Simulation summary

DFT-r2SCAN predicts that tetragonal Ca1 Cu2 La2 O6 (space group I4mm, no. 107) has a largest local moment of 0.52 Bohr magnetons, a magnetic polarization J of 0.00 T and an energy gain of the FM state over the most stable alternative spin configuration of -71 meV per magnetic atom.
r²SCAN+U predicts that NaFe2O3 (space group Pc) has a density of 4.77 g cm⁻³ and a formation energy with respect to competing phases of 16 meV per atom.
r²SCAN+rVV10 predicts that InSb-IV (space group Cmcm, no. 63) has a density of 7.04 g cm⁻³, a formation energy with respect to competing phases of 136 meV per atom, a cohesion energy of 2.79 eV per atom and a DOS at the Fermi level of 0.32 per eV per atom. In experiments on InSb (F-43m), the density is 5.79 g/cm³ (single crystal, 298 K) and the cohesive energy is 2.78 eV per atom (enthalpy of atomisation).
DFT-r2SCAN predicts that KCl9 (space group Cmmm) has an enthalpy of formation of -0.5 eV per atom.